First-principles data

| crystal | system | method | remark | Ge 3d5/2 ionization potential (IP, relative to vacuum, aligned to one experimental line) [eV] | germanium 3d5/2 core-electron binding energy shift (ΔCEBE) from the same level in the substrate [eV] |
|---|---|---|---|---|---|
| Ge(100)-(2×1) with one SH and one H coadsorbed on each dimer in a non-alternating arrangement along the row | surface Ge atom (bonded to H and 3 Ge; 2.1 Å below the surface's top heavy atom; one of 4 alike) | HSE06 ΔSCF on r²SCAN+rVV10 geometries | its lab check passed, but had no case like this; a 3p hole stands in for the 3d one | 34.35 | 0.10 |
| (2×1)-reconstructed Si$_{0.5}$Ge$_{0.5}$(100) with each dimer atom capped by a single H | surface Ge atom (bonded to H, 2 Si and Ge; level with the surface's top heavy atom; one of 2 alike) | PBEsol ΔSCF on r²SCAN+rVV10 geometries | one random arrangement of the alloy; a 3p hole stands in for the 3d one | 33.88 | 0.19 |